Simulation summary

## YTiNO₂ [I2₁2₁2₁]
PBEsol results
hole mass (harmonic mean over directions): 0.853 m_e
shear modulus (Hill average): 99.40 GPa
Young's modulus (Hill average): 256.0 GPa
Poisson's ratio (Hill average): 0.288
longitudinal speed of sound in a polycrystal: 7.888 km/s

## ZnPb₃S₄ [C2/m]
PBEsol+U results
hole mass (harmonic mean over directions): 0.228 m_e

## K₂Rb₂SSe [P4mm]
LDA results
remark: doubtful
hole mass (harmonic mean over directions): 1.599 m_e

## LiCuSe [F4̄3m]
r²SCAN results
hole mass (harmonic mean over directions): 0.353 m_e

## PdPbCl₆ [R3̄m]
PBEsol results
remark: doubtful
hole mass (harmonic mean over directions): 3.802 m_e

## BaRa₂PbF₈ [P4/mmm]
r²SCAN results
hole mass (harmonic mean over directions): 4.176 m_e
highest zone-centre vibration of the computed cell: 316.8 cm⁻¹
energy of mixing from BaRa3F8 and BaPb3F8 in the Pm-3m structure: 9.832 meV/atom

## K₂SrMgBi₂ [P4̄m2]
mBJ results
remark: doubtful
hole mass (harmonic mean over directions): 2.192 m_e

## Pb₂Zn₃S₂Se₃ [R3m]
SOGGA results
hole mass (harmonic mean over directions): 0.519 m_e

## ZnTl₂Se₄ [P4̄2m]
r²SCAN results
hole mass (harmonic mean over directions): 0.156 m_e

## Pb₂SnI₆ [C2/m]
LDA results
hole mass (harmonic mean over directions): 0.581 m_e
shear modulus (Hill average): 7.71 GPa
Young's modulus (Hill average): 20.37 GPa
Poisson's ratio (Hill average): 0.322

## Ga₂AlBAs₄ [I4̄2m]
r²SCAN results
hole mass (harmonic mean over directions): 0.186 m_e

## HfSiGe2O8 [P2/m]
AM05 results
hole mass (harmonic mean over directions): 1.653 m_e

## GaAl₂BAs₄ [R3m]
PBEsol results
remark: doubtful: the gap is so narrow that the bands may be inverted
hole mass (harmonic mean over directions): 0.144 m_e

## Ca₂SeH₂ [I4/mmm]
r2SCAN-L results
hole mass (harmonic mean over directions): 0.760 m_e

## GaAlTeS [P3m1]
rev-vdW-DF2 results
remark: doubtful
hole mass (harmonic mean over directions): 0.251 m_e

## ordered WSe₁.₅Te₀.₅ [P6̄m2]
PBEsol+SOC results
hole mass (harmonic mean over directions): 0.669 m_e